Calculated properties

## clean Ge(111)-2x2, adatom model, reaction GeH4(g) → GeH3* + H* (dissociative adsorption; GeH3 goes to the Ge rest atom and H to the Ge adatom) at an adatom and the nearest rest atom (bare Ge and bare Ge), 1.66 nm² supercell
r2SCAN+rVV10 results
Ge-Ge distance at the transition state (a bond that the reaction forms): 2.81 Å
H-Ge distance at the transition state (a bond that the reaction forms): 1.89 Å
Ge-H distance at the transition state (a bond that the reaction breaks): 1.81 Å
lower bound on the transition state's imaginary frequency: 333 cm-1

## clean Ge(001)-2×1, reaction GeH4(g) → GeH3* + H* (dissociative adsorption; GeH3 goes to the Ge atom and H to the Si atom) at the two atoms of one dimer (bare Ge and bare Si), 2.56 nm² cell
r2SCAN+rVV10 results
Ge-Ge distance at the transition state (a bond that the reaction forms): 2.92 Å
H-Si distance at the transition state (a bond that the reaction forms): 1.59 Å
Ge-H distance at the transition state (a bond that the reaction breaks): 1.86 Å
lower bound on the transition state's imaginary frequency: 225 cm-1